DFT results

Calculations on BaSrCa3 (space group Cmcm, #63) with r2SCAN yield a mean atomic volume of 49.6 Å³ per atom.
With r2SCAN, we obtain for Zr9W4B (space group P63/mmc, #194) a modulus of elasticity in shear of 54.9 GPa, a Young's modulus of 146 GPa, a Poisson's ratio σ of 0.33, a density ρ of 9.33 g/cm^3, a K of 143 GPa and a universal anisotropy factor AU of 0.09.
Calculations on RbBePuSe3 (space group P21/m) with r2SCAN+rVV10 yield an effective hole mass parallel to b of 1.5 m₀ and a [101] hole mass of 12 m₀.
With r2SCAN, we obtain for BaSrGe3 (space group Cmcm, #63) a mean atomic volume of 28.7 Å³ per atom.
Calculations on La5YN6 (space group C2/m, #12) with r2SCAN yield an elastic stiffness constant C46 of -2.6 GPa.
Calculations on BiAl2Te4 (space group I4/m, #87) with r2SCAN+rVV10 yield a number of 6s electrons per bismuth atom in filled states of 2.0, a band center ε_6s − E_VBM of occupied Bi states of -10.22 eV, a number of 6p electrons per bismuth atom in filled states of 2.6, a band center ε_6p − E_VBM of occupied Bi states of -2.06 eV, a number of 3p electrons per aluminum atom in filled states of 1.8 and a number of 5s electrons per tellurium atom in filled states of 1.7.
Calculations on NbPt7 (space group C2/m, #12) with r2SCAN yield a mean atomic volume of 15.5 Å³ per atom.
With r2SCAN, we obtain for Y5Sc3Se8 (space group R-3m, #166) a plasma frequency ωp of 5.41 eV, a √⟨v_F²⟩ of 6.80 ×10⁵ m/s, a figure of merit ρ0λ of 12.1 ×10⁻¹⁶ Ω m², a smallest principal plasma frequency of 5.40 eV, an ωp,max of 5.42 eV and a resistivity–mean free path product along the best axis of 12.1 ×10⁻¹⁶ Ω m².
Calculations on LaZn2Al2 (space group I4/mmm, #139) with r2SCAN yield a Zn–Zn nearest-neighbor distance of 2.49 Å, a first-neighbor distance r(Zn–Al) of 2.60 Å and a first-neighbor distance r(La–Zn) of 3.25 Å.
Calculations on Sc2NiIrGa4 (space group Amm2, #38) with r2SCAN yield a number of 3d electrons per scandium atom in filled states of 1.8, a scandium 3d band centre (filled states only, Fermi level at zero) of -2.10 eV, a number of 3d electrons per nickel atom in filled states of 8.9, a nickel 3d band centre (filled states only, Fermi level at zero) of -1.96 eV, a number of 5d electrons per iridium atom in filled states of 8.1 and an iridium 5d band centre (filled states only, Fermi level at zero) of -2.94 eV.
With r2SCAN shifted to the HSE06 gap + SOC, we obtain for NaLuPo2 (space group R-3m) an ordinary refractive index at 589 nm of 4.22 and a real part of the refractive index for E ∥ c at 589 nm of 3.51.
With r2SCAN, we obtain for ruthenium-99 Mössbauer spectra of Sc5MoRu6 (space group Immm, #71) a ⟨δ⟩ relative to Ru metal of -0.08 mm/s.
With r2SCAN, we obtain for Co5As2 (space group P63cm, #185) an average partial charge on cobalt by Bader partitioning of 0.14 e and an average partial charge on arsenic by Bader partitioning of -0.35 e.
With r2SCAN+rVV10, we obtain for BaCu2Te2 (space group I4/mmm, #139) a me* in the ab plane of 0.20 m₀ and an electron effective mass along the c axis of 39 m₀.
With HSE06, we obtain for SrZn3Ti4O12 (space group Im-3, #204) a theoretical minimum direct energy gap of 3.55 eV and a theoretical Eg (with SOC) of 3.55 eV.
Calculations on Ba2GaTaO6 (space group R-3m) with r2SCAN yield an average partial charge on barium by Bader partitioning of 1.61 e, an average partial charge on gallium by Bader partitioning of 1.96 e, an average partial charge on tantalum by Bader partitioning of 2.96 e and an average partial charge on oxygen by Bader partitioning of -1.36 e.